RPBE ΔSCF on r²SCAN+rVV10 geometries run on pristine Rh(111), surface Rh atom (bonded to 9 Rh, and to Sn of the adsorbate; level with the adsorbate-free surface's top heavy atom; one of 2 alike) beside intact adsorbed Sn(NMe2)4, surface coverage 1.01 nm⁻² (remark: its lab check passed, but had no case like this; partly dissociated, with a bond stretched by over 18%; at best metastable, as a reacted form is lower) finished: binding energy of the Rh 3d5/2 photoemission line (zero at the Fermi level, calibrated using one measured line) = 306.79 eV, Rh 3d5/2 chemical shift referenced to the substrate's own Rh 3d5/2 line = -0.43 eV